First-principles data

Q: What does DFT (PBE) give for CoNi₂Cu in No. 99 (-1% (001) biaxial strain)?
A: The DOS near EF (about ±0.2 eV) is 1.111 states/eV per atom, the average Fermi velocity is 2.588 10⁵ m/s, the spin polarization P close to the Fermi level is -64.39 %, the maximum spin magnetic moment on a single atom is 1.699 μB, the energy relative to the unstrained structure is 1.663 meV atom⁻¹ and the mean in-plane stress σ∥ (positive = tensile) is -2.324 GPa.

Q: What does PBE+D3(BJ) give for antimony in No. 194?
A: The DOS near EF (about ±0.2 eV) is 0.662 states/eV per atom, the average Fermi velocity is 11.30 10⁵ m/s and the total energy with respect to the Pm3̄m structure is 172.1 meV atom⁻¹.